AlMeCl2 adsorbed on fluorinated monoclinic HfO2(-111), with 18.3 F per nm², coverage 0.76 per nm², intact by r2SCAN+rVV10 (remark: not checked against measurements; counts from the monomer, though the vapour can be largely dimers; the surface is metastable, as it has a lower form; a bond of the surface opens) -> adsorption energy (negative if bound) -1.53 eV
Si$_{2}$CN$_{4}$ [Aea2], interstitial arsenic atom ($\mathrm{As_{i}}$) by G0W0 from r2SCAN + r2SCAN relaxation energies (remark: a lower state may be missing; an unsure finite-size correction; the carriers may be the host's own; a charge may not be stable; the host's gap may be too narrow; not converged with the cell's size; not checked against measurements) -> transition level above valence band (-2/-3) 5.63 eV
Rh_Al in CuAl$_{2}$(001) (θ phase, Al termination, depth 4.7 Å) by RPBE on rescaled rev-vdW-DF2 geometries (remark: the same calculation in rev-vdW-DF2 missed its lab check on pure metals) -> substitution energy (Rh taken from solid Rh, Al returned to solid Al) -0.89 eV
HI bound to hydroxylated monoclinic ZrO$_{2}$($\bar{1}$11), areal density of bridging OH 4.5/nm², coverage 0.75 per nm², reacted: split into I (on Zr) and H (on O), 1 I-H bond opened by rev-vdW-DF2//r2SCAN+rVV10 (remark: not checked against measurements; other products may be lower) -> reactive adsorption energy from the gas (negative if exothermic) -1.68 eV
amorphous In-Ga-Zn oxide (In:Ga:Zn = 1:3:6), O atom (bonded to 1 Ga and 3 Zn; 3.99 Å from the defect) at interstitial H (charge -1; as a hydroxyl; nearest metals Ga at 2.4 Å, Zn at 2.6 Å, In at 2.7 Å, In at 2.7 Å and Zn at 3.0 Å) by r2SCAN (remark: such values missed their lab check; a learned potential made the glass; metals trap two of the electrons, and in HSE06 such forms are almost never as stable as charge +1) -> quadrupole coupling C_Q of ¹⁷O -1.45 MHz, field-gradient asymmetry η 0.77
In-substituted 3C-SiC (F-43m, 1.56% of the C sublattice, dopant concentration 7.6×10²⁰ cm⁻³), neutral dopants in a periodic supercell, undoped r2SCAN lattice parameters, without SOC by LAK on r2SCAN geometries (remark: not checked against measurements) -> calculated change in the band gap on doping (between the host-like band edges) 0.097 eV
Bi$_{2}$Pd$_{3}$S$_{2}$ [I2$_{1}$3], r2SCAN-optimized geometry by r2SCAN + spin-orbit coupling -> ballistic conductance per area (across the (001) plane) 0.201 ×10¹⁵ S/m², ballistic conductance per area (across the (110) plane) 0.204 ×10¹⁵ S/m², ballistic conductance per area (across the (111) plane) 0.209 ×10¹⁵ S/m²
the reaction Mo(CH2CHCH2)* + O* → Mo(CH2CCH2)* + OH* on Mo(321) by optB88-vdW//rev-vdW-DF2 (remark: this method puts whole depositions too far uphill) -> reaction energy (each species adsorbed separately) 0.66 eV
InGaZnO$_{4}$ in the amorphous state, Zn atom (neighbours O at 1.88, 1.99 and 2.05 Å; H at 1.66 Å; nearest metal In at 3.01 Å; 1.66 Å from the defect) at an O vacancy holding one H (charge +1; as H on metal; the missing O was bonded to 3 In and 1 Zn; nearest metals Zn at 1.8 Å, In at 2.1 Å, In at 2.4 Å, In at 2.5 Å and Ga at 3.6 Å) by r2SCAN (remark: such values missed their lab check; a learned potential made the glass) -> quadrupole coupling C_Q of ⁶⁷Zn -20.6 MHz, field-gradient asymmetry η 0.76
4H-SiC, nitrogen–arsenic complex ($\mathrm{N_{C}}$–$\mathrm{As_{Si}}$), 4H, charge state +1, S = 1/2, hexagonal C and quasi-cubic Si sites, approximately Cs symmetry by r2SCAN on HSE06 geometries -> net spin on all the As atoms 0.38 electrons, net spin on all the C atoms 0.23 electrons, net spin on all the N atoms 0.25 electrons, net spin on all the Si atoms 0.14 electrons
amorphous 3:1:2 indium-gallium-zinc oxide, O atom (neighbours In at 2.04 Å (which has 5 O), In at 2.07 Å (5 O), In at 2.08 Å (5 O)), defect-free, melt-quenched sample 3, broadened by 1 eV, energy scale aligned to the experimental peak of ZnO by r2SCAN with half a core hole (remark: not checked against measurements; a learned potential made the glass) -> peak cross-section of the O K-edge absorption (1st of 3 peaks) 1.02 Mb, peak cross-section of the O K-edge absorption (2nd of 3 peaks) 0.84 Mb, peak cross-section of the O K-edge absorption (3rd of 3 peaks) 0.48 Mb
diamond cubic Si, hydrogen–vacancy complex ($\mathrm{H_{i}}$–$\mathrm{V_{Si}}$), charge 0, Cs symmetry, local vibrational mode: the 2nd highest of 3, a bend or wag of H across its bond to Si by PBEsol at r2SCAN's lattice -> harmonic wavenumber (64-site cell, one k-point) 560 cm-1
amorphous SiO$_{2}$ with 4.1 OH/nm², full inhibitor layer of ethanol (bound by EtOH + OH* → C2H5O* + H2O), grafting density 3.4 molecules/nm², 1.45 nm² simulation cell by r2SCAN+rVV10 (remark: one patch of a glass that a learned potential made; the slab has a lower form; this layer may not form) -> highest occupied level of the slab (relative to vacuum) -6.82 eV, lowest unoccupied level of the slab (relative to vacuum) -1.16 eV
wurtzite GaN with Gd on 41.7% of the cation sites, stress-free, one quasi-random Ga28Gd20N48 cell, uniform polarization reversal through the layered hexagonal structure by HSE06 on r2SCAN+rVV10 geometries (remark: 4f levels left out) -> calculated band gap (at the transition state) 2.1 eV
interstitial oxygen in amorphous indium zinc oxide (In:Zn = 5:1), where at net charge 0 the defect is a peroxide dumbbell, its two O ends bound to In at 2.12/2.19 Å and 2.18/2.42 Å respectively by DD-PBE0 (remark: a learned potential made the glass; not checked against measurements, and a related check on crystals missed; a single hole may be bound too weakly; one site in one model) -> effective correlation energy U -1.04 eV
a single Ru adatom at a B step (with a triangular microfacet), with Sn in every third site of its edge, of Ru(0001) by r2SCAN+rVV10 (remark: this method missed its lab check on metal adatoms; the program warned about an electronic state; functionals disagree on its spin; the slab's magnetism may be an artefact; the added element's arrangement is assumed) -> adsorption energy at the step's foot, from the free atom (negative if bound) -5.791 eV
polar orthorhombic (Pca21) ZrO2 with La on 6.25% of the cation sites, compensating vacancies on 1.56% of the O sites and uncompensated vacancies on 3.12% of the O sites, stress-free, one quasi-random Zr30La2O61 cell, single domain, axis 1 the long one and 3 along the polarization as counted from fluorite by HSE06 (remark: not checked against measurements) -> elastic constant C11 315 GPa, elastic constant C22 362 GPa, elastic constant C33 352 GPa, elastic constant C23 121 GPa, elastic constant C13 96 GPa, elastic constant C12 125 GPa
TaSi2 [P6422], (10-10) surface, outer planes as cut: Ta2/Si/Si2/Ta at depths of 0.0/0.8/1.4/2.1 Å by optB88-vdW//rev-vdW-DF2 (remark: not checked against measurements) -> work function 4.3 eV; vs measured: TaSi2 (P6222): work function 4.71 eV (298 K)
gas-phase reaction TiCp2(OEt)2 → TiCp2(OEt) + OEt by a collision-limit estimate on CCSD(T)//PBE0-D3(BJ) (remark: not checked against measurements) -> log10 of an upper bound on the high-pressure rate constant in s⁻¹ (200 °C) -12.5, log10 of an upper bound on the high-pressure rate constant in s⁻¹ (300 °C) -6.6, log10 of an upper bound on the high-pressure rate constant in s⁻¹ (400 °C) -2.5
alpha-BeO, hydrogen–vacancy complex ($\mathrm{H_{i}}$–$\mathrm{V_{Be}}$), lowest-energy configuration for each charge state by r2SCAN (remark: not checked against measurements) -> transition level above valence band (+1/0) 0.29 eV, pressure coefficient of the transition level's height above the valence band (+1/0) -5 meV/GPa, pressure coefficient of the transition level's depth below the conduction band (+1/0) 54 meV/GPa
amorphous 2:1:2 indium-gallium-zinc oxide, Zn atom (bonded to 4 O; 2.40 Å from the defect) at interstitial H (charge -1; as a hydroxyl; nearest metals Zn at 2.4 Å, In at 2.5 Å, Zn at 2.7 Å, Zn at 2.7 Å and In at 2.9 Å) by r2SCAN (remark: not checked against measurements; a learned potential made the glass; metals trap two of the electrons, and in HSE06 such forms are almost never as stable as charge +1; includes a lasting rearrangement of the glass; without the cell's charged background, about 0.2 eV higher per unit of positive charge; with the core hole its sign may differ) -> initial-state Zn 1s binding-energy shift (relative to its element's mean in the defect-free film) 0.04 eV, initial-state Zn 1s binding-energy shift (relative to the same atom without the defect) -0.02 eV
amorphous 2:2:1 indium-gallium-zinc oxide, O atom (bonded to 2 In and 1 Ga; 1.88 Å from the defect) at interstitial H (charge -1; as a hydroxyl; nearest metals Zn at 2.5 Å, In at 2.7 Å, In at 2.8 Å, Ga at 2.9 Å and Zn at 2.9 Å) by HSE06 on r2SCAN geometries (remark: such values missed their lab check; a learned potential made the glass; it may ionize in a larger cell; metals trap two of the electrons, and in HSE06 such forms are almost never as stable as charge +1; includes a lasting rearrangement of the glass; the sign means little, as η is near 1) -> quadrupole coupling C_Q of ¹⁷O -4.23 MHz
surface reaction WOI_ads → WO_ads + I_ads on single-crystal W(110) by RPBE//rev-vdW-DF2 (remark: this method puts whole depositions too far uphill) -> reaction energy (each species adsorbed separately) 0.36 eV
unimolecular decomposition of SbH$_{2}$(NCO)(g) to SbH(NCO)(g) and H(g) by B2GP-PLYP-D3(BJ)//ωB97X-D3(BJ) (remark: not checked against measurements) -> bond dissociation energy at 0 K 2.61 eV
CH$_{3}$N(CH$_{3}$)CHCH$_{2}$ adsorbed on the NiSi (010) facet terminated by nickel and silicon (b axis shortest, c axis longest) by optB88-vdW//rev-vdW-DF2 (remark: the same calculation in rev-vdW-DF2 missed its lab check on binding energies) -> harmonic free energy of adsorption at 10 Pa (200 °C) -0.51 eV, harmonic free energy of adsorption at 10 Pa (300 °C) -0.20 eV, harmonic free energy of adsorption at 10 Pa (400 °C) 0.11 eV
wurtzite AlN [P6$_{3}$mc], hydrogen–vacancy complex ($\mathrm{H_{i}}$–$\mathrm{V_{Al}}$), charge -1, spin 1/2, about Cs symmetry, nucleus: H with 1 N at 1.03 Å, part of the defect, 2.65 Å from the atom with the most spin by PBEsol on HSE06 geometries -> isotropic ¹H hyperfine coupling a 0.12 MHz, axial ¹H hyperfine coupling b (A∥ = a + 2b) 2.41 MHz, net spin on the atom (in its Voronoi cell) 0.007 electrons
NiHfP [Pnma], crystal structure from r2SCAN, cell edges b, a, c in order of increasing length by r2SCAN + spin-orbit coupling + Boltzmann transport with a constant mean free path (remark: not checked against measurements) -> transverse orbital magnetoresistance Δρ/ρ (averaged over three axes, with field times mean free path at 100 T nm) 2.9 %, transverse orbital magnetoresistance Δρ/ρ (averaged over three axes, with field times mean free path at 1000 T nm) 65 %, longitudinal orbital magnetoresistance Δρ/ρ (averaged over three axes, with field times mean free path at 100 T nm) 1.3 %, longitudinal orbital magnetoresistance Δρ/ρ (averaged over three axes, with field times mean free path at 1000 T nm) 23 %
C-substituted InP (F-43m, 3.7% C occupancy on the In site, 7.3×10²⁰ cm⁻³), periodic array of neutral dopants, at the undoped r2SCAN+rVV10 lattice, site symmetry 3m, no spin-orbit coupling by r2SCAN (remark: not checked against measurements; another form is close in energy, and other methods may prefer it) -> calculated mean energy of the majority-spin impurity band in the gap (above the valence band edge) 0.27 eV, calculated bottom of the majority-spin impurity band in the gap (above the valence band edge) 0.10 eV, calculated top of the majority-spin impurity band in the gap (above the valence band edge) 0.37 eV, filling of the majority-spin impurity band in the gap 100 %, share on C of the majority-spin impurity band in the gap 25 %, share on C's neighbors of the majority-spin impurity band in the gap 22 %
gaseous SiCl2(NMe2)⁻, singlet, anion of: dichloro(dimethylamido)silicon by ωB97X-D3(BJ) -> Hirshfeld charge on the Si atom -0.01 e, least positive Hirshfeld charge on one Cl atom -0.35 e, most positive Hirshfeld charge on one Cl atom -0.31 e, Hirshfeld charge on the dimethylamido ligand -0.33 e
TiAl$_{3}$ [I4/mmm], ruthenium dopant on an aluminum site ($\mathrm{Ru_{Al}}$), Al 2b site, D0_22 structure by RPBE + defect scattering theory (remark: not checked against measurements) -> residual resistivity in the dilute limit (averaged over directions) 32.5 μΩ cm per at.%
perovskite CaHfO3, (001) film at +2% biaxial strain, space group P21/m, pseudocubic axes a ≤ b by PBEsol on r2SCAN+rVV10 geometries (remark: not checked against measurements) -> mean Born effective charge of O along a -2.68 e, mean Born effective charge of O along b -2.64 e, mean Born effective charge of O along c -2.71 e
F_O in amorphous In-Ga oxide (In:Ga = 1:2), for E$_{F}$ at the conduction band minimum and ½F$_{2}$ and ½O$_{2}$ reservoirs, at the oxygen site formerly bound to gallium at 1.88, 1.91 and 1.95 Å by HISS (remark: a learned potential made the glass; not checked against measurements; one site in one model) -> formation energy (charge +1) -0.03 eV, formation energy (charge -1) 0.94 eV